First-principles data

When orthorhombic SrPd5Si3 in #63 is calculated with DFT-r2SCAN, the Sr 4d partial density of states at the Fermi level per eV per Sr atom is 0.35, the Pd 4d partial density of states at the Fermi level per eV per Pd atom is 0.22 and the Si 3p partial density of states at the Fermi level per eV per Si atom is 0.45.
We ran DFT-HSE06 on orthorhombic Ga4SnTe7 in #31 and found that its calculated smallest valence-to-conduction band separation at the same k-point is 1.57 eV, its calculated SOC-corrected band gap is 1.41 eV and its calculated minimum direct band gap with spin-orbit coupling is 1.55 eV.
We ran DFT-r2SCAN on monoclinic Sr2Ag3Sn2 in #12 and found that its C46 is 1.3 GPa.
When BaPdZnIn2 in P4/nmm is calculated with DFT-r2SCAN, the average QTAIM atomic volume of Ba is 27.4 Å3, the average QTAIM atomic volume of Pd is 26.3 Å3, the average QTAIM atomic volume of Zn is 21.7 Å3 and the average QTAIM atomic volume of In is 25.3 Å3.
When B33 HfNi is calculated with DFT-r2SCAN, the magnitude of e²qQ/h at the Ni site is 20.2 MHz and the maximum nickel nuclear quadrupole resonance (NQR) frequency is 10.4 MHz.
When AlB2-type YbB2 is calculated with DFT-r2SCAN, the plasma energy is 3.16 eV, the RMS Fermi velocity is 1.59 ×10⁵ m/s, the electrical resistivity times electron MFP is 11.4 ×10⁻¹⁶ Ω m², the lowest free-carrier plasma energy is 3.06 eV, the ωp,max is 3.21 eV and the product of resistivity and electron mean free path along the most favourable axis is 10.1 ×10⁻¹⁶ Ω m².
We ran r2SCAN with spin–orbit coupling on tetragonal Cd2SiS4 in #121 and found that its valence-band spin splitting Δv is 0.00 meV, its valence-band spin-splitting coefficient α is 0.08 eV Å and its CB spin splitting is 0.00 meV.
We ran DFT-r2SCAN on orthorhombic PbSO3 in #62 and found that its hull distance is 98 meV/atom, its cohesive energy is 4.26 eV per atom, its density is 6.43 g/cc and its energy of formation including the spin-orbit interaction is -1.325 eV per atom. In the lab, it shows a density of 6.468 g/cm³ and a formation enthalpy of -657 kJ/mol (298.15 K).
We ran DFT-r2SCAN on monoclinic Pd5P in #12 and found that its real part ε1 of the complex permittivity for 633 nm light is -7.0 and its absorptive part ε2 of the complex permittivity for 633 nm light is 17.
When rhombohedral ordered Hg0.2Cd0.8Se in #160 is calculated with GW (G0W0 from r2SCAN), the calculated bandgap is 0.99 eV.
When tetragonal SrAu2Zn2 in #139 is calculated with DFT-r2SCAN, the V/N is 21.3 Å3/atom.
When hexagonal KCdSeF in #186 is calculated with r2SCAN+rVV10, the dNN(Cd–F) is 2.18 Å, the dNN(K–F) is 2.60 Å and the dNN(Cd–Se) is 2.62 Å.
We ran DFT-HSE06 on tetragonal Tl4WO5 in #87 and found that its calculated smallest valence-to-conduction band separation at the same k-point is 2.79 eV, its calculated SOC-corrected band gap is 2.39 eV and its calculated minimum direct band gap with spin-orbit coupling is 2.63 eV.
We ran DFT-r2SCAN on monoclinic Ca2Ga3Sn in #8 and found that its C44 is 33.2 GPa, its C55 is 24.7 GPa, its C66 is 30.9 GPa, its C15 is -1.4 GPa, its C25 is 8.1 GPa and its C35 is -5.3 GPa.
We ran DFT-r2SCAN on tetragonal Sr2Ag3InGa4 in #115 and found that its optical absorption per unit volume of a small spherical particle in water between 400 and 700 nm is 25 μm²/μm³ and its optical absorption per unit volume of a small spherical particle in water between 700 and 1350 nm is 4.9 μm²/μm³.
We ran DFT-r2SCAN on monoclinic Ca3Cu4Ga2 in #12 and found that its light transmittance τv of a 10 nm layer is 38 %, its energy width ΔE of the hyperbolic window is 0.00 eV and its average interband contribution to Im(ε) in the 800–2500 nm range is 43.